{"compound": "ThCr2Si2-type Pd2BaAs2", "system": "neutral vacancy on the Pd sublattice (VPd), 25-atom supercell, referenced to the pure elements", "method": "PBEsol", "remark": "doubtful: it includes the strain energy of another functional's geometry", "formation energy [eV]": 1.00}
{"compound": "GaAlAsSb", "space_group": "R3m", "system": "neutral Al vacancy, 28-atom cell, from the pure elements", "method": "PBEsol", "formation energy [eV]": 2.83}
{"compound": "ordered Al0.5Ga0.5P", "space_group": "P-4m2", "system": "neutral Al-on-Ga antisite defect (AlGa), 32-atom supercell, referenced to the pure elements", "method": "PBE", "remark": "doubtful: it includes the strain energy of another functional's geometry", "formation energy [eV]": -0.44}
{"compound": "yttrium scandium indium nitride YSc2In2N5", "space_group": "R3m", "system": "neutral vacancy on the N sublattice (VN) (site 5 of 5), 30-atom supercell, referenced to the pure elements", "method": "PBEsol", "remark": "doubtful: it includes the strain energy of another functional's geometry", "formation energy [eV]": 2.38}
{"compound": "tungstenite (WS2)", "space_group": "P63/mmc", "system": "neutral vacancy on the W sublattice (VW), 24-atom supercell, S-rich conditions", "method": "PET-OMat-S (machine-learned potential)", "remark": "doubtful: it includes the strain energy of another functional's geometry", "formation energy [eV]": 3.65}
{"compound": "ordered Ge0.375Si0.625", "space_group": "Cm", "system": "neutral vacancy on the Ge sublattice (VGe) (next to 1 Ge and 3 Si), 32-atom supercell, Ge-rich conditions", "method": "MACE-MPA-0 (machine-learned potential)", "formation energy [eV]": 2.57}
{"compound": "thorium platinum silicide ThPt2Si2", "space_group": "Immm", "system": "neutral Si-on-Pt antisite defect (SiPt), referenced to the elemental phases, 25 atoms per supercell, biaxial ε∥ = -1.2% in (100)", "method": "PET-MAD-S 1.6 (machine-learned potential)", "formation energy [eV]": 2.10}
{"compound": "silver arsenide Ag3As", "space_group": "P63cm", "system": "neutral vacancy on the As sublattice (VAs), 24-atom supercell, Ag-rich conditions", "method": "PET-MAD-S 1.6 (machine-learned potential)", "formation energy [eV]": 1.00}
{"compound": "rock-salt TaC", "space_group": "Fm-3m", "system": "neutral vacancy on the C sublattice (VC), 32-atom supercell, C-rich conditions", "method": "PBE", "formation energy [eV]": 0.63}
{"compound": "molybdenum phosphide MoP", "space_group": "P63/mmc", "system": "neutral vacancy on the Mo sublattice (VMo) (site 2 of 2), 32-atom supercell, Mo-rich conditions", "method": "MACE-MPA-0 (machine-learned potential)", "formation energy [eV]": 2.11}
{"compound": "GeSiO4", "space_group": "Pmmm", "system": "neutral Si vacancy (site 1 of 2), 36-atom cell, from the pure elements", "method": "PBEsol", "formation energy [eV]": 14.26}
{"compound": "magnesium cadmium zinc oxide Mg4CdZnO6", "space_group": "P-3m1", "system": "neutral Zn-on-Cd antisite defect (ZnCd), 48-atom supercell, referenced to the pure elements", "method": "PBEsol", "formation energy [eV]": -0.59}